{"compound": "α-cristobalite SiO2(101) with 2.4 OSiMe3 and 2.4 OH per nm²", "system": "etch step (*O)Si(CH3)3 + HF(g) + H2O(g) → *OH + H2O(g) + SiF(CH3)3(g) (HF breaking the last Si-O back bond, with H2O as the proton's relay), 1.63 nm² cell", "method": "rev-vdW-DF2//r2SCAN+rVV10", "remark": "not checked against measurements", "co-adsorption energy of both molecules before reaction (negative if bound) [eV]": -1.39, "reaction energy (from the separated reactants to the separated products) [eV]": -0.51, "reaction energy (from the separated reactants to the adsorbed products, before desorption) [eV]": -1.36, "desorption energy of both gaseous products [eV]": 0.86}
{"compound": "dimerized Si₀.₅Ge₀.₅(100) with OH at the Si end and H at the Ge end of each dimer, on alternating sides of the row", "system": "etch step (*GeH)(*Si)2Si(OH) + HF(g) + H2O(g) → (*Si)2SiF(OH) + *GeH2 + H2O(g) (HF breaking the Si-Ge dimer bond, with H2O as the proton's relay), silicon atom with starting bonds of 1.66 Å to oxygen, 2.35 and 2.36 Å to silicon and 2.47 Å to germanium, losing the 2.47 Å bond, 1.22 nm² simulation cell", "method": "r2SCAN+rVV10", "remark": "not checked against measurements; one random arrangement of the alloy", "co-adsorption energy of both molecules before reaction (negative if bound) [eV]": -1.32, "reaction energy (from the separated reactants to the separated products) [eV]": -1.56, "reaction energy (from the separated reactants to the adsorbed products, before desorption) [eV]": -1.89, "desorption energy of the gaseous product [eV]": 0.33}
{"compound": "amorphous Si₃N₄ substrate covered with NH₂ at 4.3 per nm² and NH at 4.3 per nm²", "system": "etch step (*N)3SiF + HF(g) + HF(g) → (*N)2SiF2 + *NH + HF(g) (HF breaking the Si-N back bond, with a second HF as the proton's relay), Si site with initial bond lengths Si-F 1.60 Å and Si-N 1.73, 1.76, 1.78 Å, breaking the 1.78 Å bond, 1.16 nm² cell", "method": "RPBE//r2SCAN+rVV10", "remark": "not checked against measurements; a proton is already shared or passed in the adsorbed state; one patch of a glass that a learned potential made; one site of one small amorphous model; the surface is metastable, as it has a lower form", "co-adsorption energy of both molecules before reaction (negative if bound) [eV]": -0.87}
{"compound": "Ge(110), with one H on each top Ge atom", "system": "etch step (*Ge)(*GeH)GeF2 + HF(g) + HF(g) → (*GeH)GeF3 + *GeH + HF(g) (HF breaking the Ge-Ge back bond, with a second HF as the proton's relay; once the site has reacted with 1 HF), 1.36 nm² cell", "method": "rev-vdW-DF2//r2SCAN+rVV10", "remark": "not checked against measurements", "co-adsorption energy of both molecules before reaction (negative if bound) [eV]": -0.87, "reaction energy (from the separated reactants to the separated products) [eV]": -0.48, "reaction energy (from the separated reactants to the adsorbed products, before desorption) [eV]": -0.83, "desorption energy of the gaseous product [eV]": 0.35}
{"compound": "H-terminated Si(110) (one H per surface Si atom)", "system": "etch step (*Si)Si(OH)3 + H2O(g) + NH3(g) → *SiH + NH3(g) + Si(OH)4(g) (H2O breaking the last Si-Si back bond, with NH3 as the proton's relay; once the site has reacted with 2 H2O), cell area 1.25 nm²", "method": "HSE06-D3(BJ)//r2SCAN+rVV10 with a CCSD(T) cluster correction", "remark": "not checked against measurements", "co-adsorption energy of both molecules before reaction (negative if bound) [eV]": -0.93}